Calculated properties

Q: What does MACE-MPA-0 (machine-learned potential) give for the (001) surface of PtPd8Sn2 (Immm) (11.8 Å film)?
A: The γ_surf is 1.30 J m⁻².

Task: estimate the HSE06 result for the (001) facet of ScSe₂ (C2/m, No. 12) (20.9 Å film).
Answer: γ_surf 0.32 J m⁻²

Q: What does r²SCAN+rVV10 give for the (101) surface of Ti4Fe5Ga (P4/mmm) (8.6 Å film) (remark: doubtful: it includes the strain energy of another functional's geometry)?
A: The γ_surf is 2.66 J m⁻².

Q: What does LDA give for the (100) facet of TiTa₃C₄ (I4/mmm, No. 139) (11.0 Å film) (remark: doubtful: it includes the strain energy of another functional's geometry)?
A: The γ_surf is 2.20 J m⁻².

Q: What does MACE-MPA-0 (machine-learned potential) give for the (101̄0) facet of CoWGe (P6̄2m, No. 189) (10.4 Å film) (remark: doubtful: the cells may differ in a second way, such as a distortion that only some of them made, so their differences needn't come from the stated change)?
A: The γ_surf is 2.45 J m⁻².

Task: estimate the EAM (force field) result for the (110) facet of W₃Ta₅ (P4/mmm, No. 123) (6.8 Å film).
Answer: γ_surf 2.13 J m⁻²

Task: estimate the PET-OMAD-S (machine-learned potential) result for the (001) surface of Au4Cu4Sn (I4/m) (8.7 Å film).
Answer: γ_surf 1.01 J m⁻²

Task: estimate the r²SCAN+rVV10+SOC result for the (112̄0) facet of Al₃Pt₄Sc (R3̄m, No. 166) (10.7 Å film) (remark: doubtful: it includes the strain energy of another functional's geometry).
Answer: γ_surf 1.86 J m⁻²